First-principles data

NbTi$_{2}$MoN$_{4}$ (niobium titanium molybdenum nitride) [P4/mmm, no. 123] by MACE-MPA-0 (machine-learned potential) -> lowest optical phonon at the zone centre (negative if imaginary) -72.36 cm⁻¹
SrGa2 [P6/mmm], -1.5% uniaxial strain along [1-100] by GGA-PBEsol -> lowest optical phonon at the zone centre (negative if imaginary) 70.07 cm⁻¹
NiRu intermetallic [P4/mmm, no. 123] by GGA-PBEsol -> lowest optical phonon at the zone centre (negative if imaginary) 184.4 cm⁻¹
InAlO$_{3}$ (indium aluminum oxide) [R32, no. 155] by GGA-PBEsol -> lowest optical phonon at the zone centre (negative if imaginary) 149.1 cm⁻¹
Na5Cl4Br [R-3m], -0.75% biaxial strain in the (0001) plane by GGA-PBEsol -> lowest optical phonon at the zone centre (negative if imaginary) 46.25 cm⁻¹, mean electronic relative permittivity 2.660, long-wavelength refractive index (mean over directions) 1.631, birefringence (extraordinary less ordinary index) -0.004
C15 ZrZn2 [Fd-3m], at 7.5 GPa by GGA-PBEsol -> lowest optical phonon at the zone centre (negative if imaginary) 112.9 cm⁻¹
AuGaSeTe [P4/mmm, no. 123] by MACE-MPA-0 (machine-learned potential) -> lowest optical phonon at the zone centre (negative if imaginary) -51.78 cm⁻¹
Cd2AsBr, sheet by GGA-PBE (remark: doubtful: the k-mesh, or the interpolation on it, may be too coarse) -> lowest optical phonon at the zone centre (negative if imaginary) 32.52 cm⁻¹